Simulation summary

* Ba-Ir-Sn compound BaIr<sub>2</sub>Sn<sub>2</sub> (I4/mmm, no. 139), (101) slab, d<sub>slab</sub> = 12.5 Å: r²SCAN average nearest-neighbor distance 2.703 angstrom, extent of the slab's atomic coordinates along the surface normal 12.03 angstrom, minimum atomic pair distance r<sub>min</sub> 2.490 angstrom
* potassium sodium phosphide KNa<sub>2</sub>P (Fm-3m, no. 225), (110) slab, d<sub>slab</sub> = 12.7 Å: HSE06 average nearest-neighbor distance 3.003 angstrom, extent of the slab's atomic coordinates along the surface normal 10.78 angstrom, minimum atomic pair distance r<sub>min</sub> 2.896 angstrom
* hafnium copper silicide Hf<sub>3</sub>Cu<sub>4</sub>Si<sub>2</sub> (P-62m, no. 189), (10-10) slab, d<sub>slab</sub> = 16.2 Å: r²SCAN average nearest-neighbor distance 2.475 angstrom, extent of the slab's atomic coordinates along the surface normal 14.96 angstrom, minimum atomic pair distance r<sub>min</sub> 2.370 angstrom
* Hf-Sn compound Hf<sub>2</sub>Sn (I4/mcm, no. 140), (100) slab, d<sub>slab</sub> = 13.6 Å: r²SCAN average nearest-neighbor distance 2.827 angstrom, extent of the slab's atomic coordinates along the surface normal 11.61 angstrom, minimum atomic pair distance r<sub>min</sub> 2.766 angstrom
* Ba-Ir-Ni-Zn compound BaIrNiZn (R3m, no. 160), (11-20) slab, d<sub>slab</sub> = 6.4 Å: r²SCAN (remark: doubtful: the cells may differ in a second way, such as a distortion that only some of them made, so their differences needn't come from the stated change) average nearest-neighbor distance 2.530 angstrom, extent of the slab's atomic coordinates along the surface normal 5.070 angstrom, minimum atomic pair distance r<sub>min</sub> 2.354 angstrom
* TiNb3C2P2 (P3m1), (11-20) surface, 4.9 Å film: r²SCAN average nearest-neighbor distance 2.215 angstrom, extent of the slab's atomic coordinates along the surface normal 3.807 angstrom, minimum atomic pair distance r<sub>min</sub> 2.083 angstrom
* zirconium tin oxide ZrSnO<sub>4</sub> (I-4m2, no. 119), (100) slab, d<sub>slab</sub> = 5.9 Å: HSE06 average nearest-neighbor distance 1.980 angstrom, extent of the slab's atomic coordinates along the surface normal 4.886 angstrom, minimum atomic pair distance r<sub>min</sub> 1.912 angstrom
* hafnium zirconium carbide HfZr<sub>2</sub>C<sub>3</sub>, thin (10-10)-oriented layer, roughly 11 Å in thickness, a {211} face of the cubic parent, outermost carbon substituted with silicon: PBEsol average nearest-neighbor distance 2.272 angstrom, vertical height h between the lowest and highest atoms 11.85 angstrom, distance from a substituent to the closest unsubstituted atom of the slab 2.716 angstrom
* GaAl3N3As (P3m1), (11-20) surface, 6.5 Å film: r²SCAN average nearest-neighbor distance 1.909 angstrom, extent of the slab's atomic coordinates along the surface normal 6.689 angstrom, minimum atomic pair distance r<sub>min</sub> 1.780 angstrom
* Sc<sub>2</sub>SeS(11-20) (R3m, no. 160), d<sub>slab</sub> = 10.9 Å: r²SCAN average nearest-neighbor distance 2.548 angstrom, extent of the slab's atomic coordinates along the surface normal 9.572 angstrom, minimum atomic pair distance r<sub>min</sub> 2.431 angstrom
* chromium phosphide CrP<sub>4</sub>, thin (001)-oriented layer, ca. 11 Å thick, outermost phosphorus exchanged for antimony: PBEsol average nearest-neighbor distance 2.268 angstrom, vertical height h between the lowest and highest atoms 10.20 angstrom, distance from a substituent to the closest unsubstituted atom of the slab 2.554 angstrom
* MgCd2S3 (Cmc21), (010) surface, 3.5 Å film: HSE06 average nearest-neighbor distance 2.394 angstrom, extent of the slab's atomic coordinates along the surface normal 1.627 angstrom, minimum atomic pair distance r<sub>min</sub> 2.363 angstrom
* YAg2GaAl (P4/nmm), (100) surface, 4.1 Å film: r²SCAN average nearest-neighbor distance 2.703 angstrom, extent of the slab's atomic coordinates along the surface normal 2.830 angstrom, minimum atomic pair distance r<sub>min</sub> 2.590 angstrom
* CeSF(001) (P4/nmm, no. 129), d<sub>slab</sub> = 13.8 Å: PBEsol average nearest-neighbor distance 2.640 angstrom, extent of the slab's atomic coordinates along the surface normal 11.93 angstrom, minimum atomic pair distance r<sub>min</sub> 2.523 angstrom
* Ba-Au compound BaAu<sub>2</sub> (I4<sub>1</sub>/amd, no. 141), (110) slab, d<sub>slab</sub> = 7.8 Å: r²SCAN average nearest-neighbor distance 2.940 angstrom, extent of the slab's atomic coordinates along the surface normal 6.026 angstrom, minimum atomic pair distance r<sub>min</sub> 2.727 angstrom
* TaMo (C2/m), (010) surface, 9.0 Å film: r²SCAN average nearest-neighbor distance 2.686 angstrom, extent of the slab's atomic coordinates along the surface normal 6.729 angstrom, minimum atomic pair distance r<sub>min</sub> 2.648 angstrom
* Ca-Mg-Cu compound CaMgCu (P4/nmm, no. 129), (100) slab, d<sub>slab</sub> = 12.7 Å: r²SCAN average nearest-neighbor distance 2.806 angstrom, extent of the slab's atomic coordinates along the surface normal 10.80 angstrom, minimum atomic pair distance r<sub>min</sub> 2.613 angstrom
* lead cadmium tin sulfide Pb<sub>3</sub>CdSnS<sub>5</sub> (R3m, no. 160), (11-20) slab, d<sub>slab</sub> = 8.2 Å: r²SCAN average nearest-neighbor distance 2.638 angstrom, extent of the slab's atomic coordinates along the surface normal 6.887 angstrom, minimum atomic pair distance r<sub>min</sub> 2.541 angstrom
* Hf2ZrCN2 (Immm), (100) surface, 9.7 Å film: r²SCAN average nearest-neighbor distance 2.189 angstrom, extent of the slab's atomic coordinates along the surface normal 8.114 angstrom, minimum atomic pair distance r<sub>min</sub> 2.100 angstrom
* cadmium zinc sulfide Cd<sub>4</sub>ZnS<sub>5</sub>, thin (010)-oriented layer, roughly 10 Å in thickness, a {110} face of the cubic parent, outermost sulfur substituted with selenium: PBEsol average nearest-neighbor distance 2.446 angstrom, vertical height h between the lowest and highest atoms 8.808 angstrom, distance from a substituent to the closest unsubstituted atom of the slab 2.551 angstrom
* Ca-Pd-Ag compound Ca<sub>5</sub>Pd<sub>4</sub>Ag (P4/mmm, no. 123), (101) slab, d<sub>slab</sub> = 6.9 Å: r²SCAN average nearest-neighbor distance 2.841 angstrom, extent of the slab's atomic coordinates along the surface normal 6.432 angstrom, minimum atomic pair distance r<sub>min</sub> 2.763 angstrom
* cesium lead chloride CsPb<sub>2</sub>Cl<sub>5</sub> (Immm, no. 71), (100) slab, d<sub>slab</sub> = 4.3 Å: r²SCAN average nearest-neighbor distance 2.805 angstrom, extent of the slab's atomic coordinates along the surface normal 3.008 angstrom, minimum atomic pair distance r<sub>min</sub> 2.699 angstrom
* KZnSb (P63/mmc), (11-20) surface, 4.5 Å film: HSE06 average nearest-neighbor distance 2.796 angstrom, extent of the slab's atomic coordinates along the surface normal 2.934 angstrom, minimum atomic pair distance r<sub>min</sub> 2.510 angstrom
* ZrTiGeSi<sub>3</sub>(100) (C2, no. 5), d<sub>slab</sub> = 4.3 Å: r²SCAN average nearest-neighbor distance 2.484 angstrom, extent of the slab's atomic coordinates along the surface normal 2.399 angstrom, minimum atomic pair distance r<sub>min</sub> 2.411 angstrom